Formula	Symmetry	System	Method	Result
Al₂ZrTaN₄	P2/m	-	SevenNet-0 (machine-learned potential)	Voigt–Reuss–Hill shear modulus 146.6 GPa; polycrystalline Young's modulus (Hill) 378.4 GPa; Poisson's ratio from the Hill-averaged bulk and shear moduli 0.290; longitudinal sound speed in the polycrystalline material 8.015 km/s; polycrystalline transverse sound velocity 4.357 km/s; Debye characteristic temperature from elastic data 665.8 K
In₄NP₂As	Pmm2	Pmm2 atomic arrangement with 29% mixed pairs	DFT-r2SCAN	lattice parameter a 4.063 Å; lattice parameter b 4.065 Å; lattice constant c 11.34 Å; theoretical density 5.410 g/cc; mean nearest-neighbour (NN) spacing 2.445 Å